First-principles data

r2SCAN+rVV10 gives a substrate-free ZrO2 film 8 cation layers thick, cut parallel to the (110) plane of the monoclinic P21/c crystal (with 3 HF taken up on each face per 39 Å² cell) (remark: not checked against measurements) a ⟨d_bond⟩ in cation layer 1 from the surface (both faces averaged) of 2.112 Å, a ⟨d_bond⟩ in cation layer 2 from the surface (both faces averaged) of 2.136 Å, a ⟨d_bond⟩ in cation layer 3 from the surface (both faces averaged) of 2.145 Å and a ⟨d_bond⟩ in cation layer 4 from the surface (both faces averaged) of 2.144 Å.
r2SCAN+rVV10 predicts that a free-standing (001) film of 8 cation layers cut from polar orthorhombic (Pca21) Hf0.5Zr0.5O2 (polar axis c, Hf and Zr in alternate planes, with 2 H2O taken up on each face per 26 Å² cell, faces named by its polarization as cut) (remark: not checked against measurements; the film left that phase as it relaxed, and what it became depends on the search) has an average nearest-neighbour bond length in cation plane 1 starting from the polarisation's positive face of 2.127 Å, an average nearest-neighbour bond length in cation plane 2 starting from the polarisation's positive face of 2.121 Å, an average nearest-neighbour bond length in cation plane 3 starting from the polarisation's positive face of 2.118 Å, an average nearest-neighbour bond length in cation plane 4 starting from the polarisation's positive face of 2.118 Å, an average nearest-neighbour bond length in cation plane 5 starting from the polarisation's positive face of 2.118 Å and an average nearest-neighbour bond length in cation plane 6 starting from the polarisation's positive face of 2.118 Å.
r2SCAN+rVV10 predicts that a free-standing HfO2 slab (parent phase: non-polar orthorhombic Pbcn, orientation: (100), cation layers: 6) (indexed on a 4.9 × 5.7 × 5.2 Å cell, at -1.5% biaxial strain, bare) (remark: not checked against measurements) has a ⟨d_bond⟩ in cation layer 1 from the surface (both faces averaged) of 2.013 Å, a ⟨d_bond⟩ in cation layer 2 from the surface (both faces averaged) of 2.079 Å and a ⟨d_bond⟩ in cation layer 3 from the surface (both faces averaged) of 2.077 Å.